Within WC, a Zn_Ta center in double perovskite AlO₆Sr₂Ta (1 out of 4) (remark: doubtful) is found to have a cell spin magnetic moment of 2.981 Bohr magnetons.
Within HSE03, a (010)-oriented surface of CuInSTe (space group Cc) (film thickness 8.2 Å) is found to have a computed bandgap energy of 1.62 eV.
FeNbP (space group Pnma) was studied in PBEsol+DMFT, where its largest screened d-shell local moment in the paramagnetic phase equals 0.122 Bohr magnetons, its maximum short-time (τ = 0) d-shell moment equals 1.703 Bohr magnetons and its effective mass enhancement equals 1.247.
The (11-20) surface of LaSF (space group P-6m2) (8.2 Å film) was studied in GGA-PBEsol, where its conduction band minimum below the vacuum level equals 3.35 eV.
A thin film exposing the (110) face of AuMgY₂ (~8 Å thick, outermost Au replaced by Cu) was studied in r2SCAN meta-GGA (remark: doubtful), where its DOS near EF (about ±0.2 eV) equals 0.941 states/eV per atom.
A neutral Hf_Ti center in C₆Hf₃NbTi₂ (space group C2/m) (24-atom supercell) was studied in r2SCAN meta-GGA, where its average outward relaxation of the first-neighbor shell around the defect equals 0.041 Å and its maximum host-atom displacement equals 0.044 Å.
A Sb_Te center (site 5 of 5) in Se₃Te₅Zn₈ (space group P3m1) (1 out of 15) was studied in DFT-LDA (remark: doubtful), where its cell spin magnetic moment equals 0.000 Bohr magnetons and its largest on-site spin moment equals 0.000 Bohr magnetons.
AsGaInSb (space group P4mm) was studied in TM, where its computed bandgap energy equals 0.00 eV.